Task: estimate the PBE result for CoCu [Imma] (remark: doubtful: it includes the strain energy of another functional's geometry).
Answer: ΔE relative to the R-3m configuration 14.05 meV atom⁻¹

Q: What does PBEsol give for VNbC<sub>2</sub> [Fd-3m] (remark: doubtful: it includes the strain energy of another functional's geometry)?
A: The ΔE relative to the R-3m configuration is 0.927 meV atom⁻¹.

Q: What does LDA give for ScInN<sub>2</sub> [Fd-3m] (remark: doubtful: it includes the strain energy of another functional's geometry)?
A: The ΔE relative to the R-3m configuration is 4.115 meV atom⁻¹.

Task: estimate the PBE result for MgAl [P4/mmm] (remark: doubtful).
Answer: ΔE relative to the R-3m configuration -33.20 meV atom⁻¹

Q: What does PET-OMAD-S (machine-learned potential) give for GeBiTe<sub>2</sub> [P2/m] (P2/m order with 67% unlike pairs) (remark: doubtful: it relaxed to a cell whose proportions differ from the given one's by over 8%)?
A: The ΔE relative to the R-3m configuration is 33.72 meV atom⁻¹.

Task: estimate the PET-MAD-S 1.6 (machine-learned potential) result for PbCdTe<sub>2</sub> [Fd-3m].
Answer: ΔE relative to the R-3m configuration -0.105 meV atom⁻¹

Task: estimate the PBEsol result for Mg2CdZnO4 [C2].
Answer: ΔE relative to the R-3m configuration 14.53 meV atom⁻¹

Q: What does PBE give for RhCo [Fd-3m] (remark: doubtful: it includes the strain energy of another functional's geometry)?
A: The ΔE relative to the R-3m configuration is -12.81 meV atom⁻¹.

Q: What does PBEsol give for PdPt [Fd-3m] (remark: doubtful: it includes the strain energy of another functional's geometry)?
A: The ΔE relative to the R-3m configuration is 0.915 meV atom⁻¹.

Q: What does LDA give for ScGaN2 [Imma] (remark: doubtful: it includes the strain energy of another functional's geometry)?
A: The ΔE relative to the R-3m configuration is 28.59 meV atom⁻¹.

Task: estimate the MEAM (force field) result for CoFe [Pm-3m] (remark: doubtful: the cells may differ in a second way, such as a distortion that only some of them made, so their differences needn't come from the stated change).
Answer: ΔE relative to the R-3m configuration 24.19 meV atom⁻¹

Q: What does PET-OMAD-S (machine-learned potential) give for SnGeTe<sub>2</sub> [P4/mmm]?
A: The ΔE relative to the R-3m configuration is 22.91 meV atom⁻¹.

Q: What does r2SCAN+rVV10 give for TlIn [Fd-3m] (remark: doubtful: it includes the strain energy of another functional's geometry)?
A: The ΔE relative to the R-3m configuration is -0.023 meV atom⁻¹.

Q: What does PBEsol give for CoPd [Fd-3m] (remark: doubtful: it includes the strain energy of another functional's geometry)?
A: The ΔE relative to the R-3m configuration is 4.227 meV atom⁻¹.

Task: estimate the SevenNet-0 (machine-learned potential) result for TaNbC<sub>2</sub> [P4/mmm].
Answer: ΔE relative to the R-3m configuration -0.590 meV atom⁻¹